Simulation summary

[PET-MAD-S 1.6 (machine-learned potential)] bismuth antimonide (space group P21/m, no. 11), (010) surface plane, t_film = 9.0 Å: E_surf = 0.38 J m⁻²
[PBEsol] L12 FeNi3, (111) surface plane, t_film = 6.0 Å: E_surf = 2.41 J m⁻²
[BLYP] Al2NP (space group P3m1, no. 156), (11-20) surface plane, t_film = 8.7 Å: E_surf = 0.21 J m⁻²
[r2SCAN] magnesium silicon nitride (space group R-3m, no. 166), (11-20) surface plane, t_film = 8.5 Å: E_surf = 2.20 J m⁻²
[PBE] rutile (titanium dioxide), (110) surface plane, t_film = 13.0 Å (remark: doubtful: it includes the strain energy of another functional's geometry): E_surf = 0.32 J m⁻² [experiment: TiO2 (rutile, P42/mnm): mean surface energy = 2.2 J/m² (anhydrous surface)]
[PET-OMAD-S (machine-learned potential)] TiAl2N3 (space group Pmmn, no. 59), (010) surface plane, t_film = 4.1 Å: E_surf = 1.49 J m⁻²
[MACE-MPA-0 (machine-learned potential)] Si2CGe (space group Pmn21, no. 31), (100) surface plane, t_film = 6.7 Å: E_surf = 0.83 J m⁻²
[PBE+D3(BJ)] Sb2Te3 (space group Immm), (010) surface, 6.3 Å film (remark: doubtful: it includes the strain energy of another functional's geometry): E_surf = 0.49 J m⁻²
[PBE] TaMo (space group Cmmm, no. 65), (100) surface plane, t_film = 6.4 Å (remark: doubtful: it includes the strain energy of another functional's geometry): E_surf = 3.34 J m⁻²
[PBE] Be3HgS2Se2 (space group R3m, no. 160), (11-20) surface plane, t_film = 3.6 Å (remark: doubtful: it includes the strain energy of another functional's geometry): E_surf = 0.17 J m⁻²
[MACE-MPA-0 (machine-learned potential)] Li2MnO2F (space group Cc, no. 9), (010) surface plane, t_film = 4.4 Å: E_surf = 1.12 J m⁻²
[PET-OMAD-S (machine-learned potential)] Si5CGe4 (space group R3m, no. 160), (11-20) surface plane, t_film = 7.5 Å: E_surf = 0.93 J m⁻²
[r2SCAN] PtNiGe2 (space group P21/m), (010) surface, 3.6 Å film (remark: doubtful: it includes the strain energy of another functional's geometry): E_surf = 1.04 J m⁻²
[PBEsol] Au3CuSn4 (space group C2/m, no. 12), (100) surface plane, t_film = 16.1 Å: E_surf = 1.03 J m⁻²
[PBE] tantalum pentoxide (space group Cmmm, no. 65), (010) surface plane, t_film = 13.1 Å: E_surf = 0.59 J m⁻²
[EAM (force field)] hcp Cu (space group P63/mmc), (0001) surface, 10.3 Å film: E_surf = 1.22 J m⁻² [experiment: Cu (Fm-3m): mean surface energy = 1.78 J/m²]
[r2SCAN] Sc2S2Se (space group I-4m2, no. 119), (100) surface plane, t_film = 7.6 Å: E_surf = 0.49 J m⁻²
[r2SCAN+rVV10] potassium tetrafluoroaluminate (space group I-4m2, no. 119), (100) surface plane, t_film = 11.0 Å: E_surf = 0.30 J m⁻²
[PBEsol+D3(BJ)] HInO2 (space group Pmn21, no. 31), (100) surface plane, t_film = 9.9 Å (remark: doubtful: it includes the strain energy of another functional's geometry): E_surf = 1.53 J m⁻²
[rSCAN] CuPt-ordered InP0.5As0.5, (11-20) surface plane, t_film = 4.2 Å (remark: doubtful: it includes the strain energy of another functional's geometry): E_surf = 0.51 J m⁻²
[r2SCAN] Ga5AlN6 (space group P31m), (10-10) surface, 14.3 Å film: E_surf = 1.98 J m⁻²
[LAK] demicheleite-(I) (bismuth sulfoiodide) (space group Pnma, no. 62), (010) surface plane, t_film = 8.3 Å (remark: doubtful: it includes the strain energy of another functional's geometry): E_surf = 0.24 J m⁻²
[PW91] Ti2CrN3 (space group Immm, no. 71), (010) surface plane, t_film = 6.3 Å (remark: doubtful: it includes the strain energy of another functional's geometry): E_surf = 1.18 J m⁻²
[PBEsol] TaNbCN (space group R3m, no. 160), (11-20) surface plane, t_film = 9.4 Å: E_surf = 2.96 J m⁻²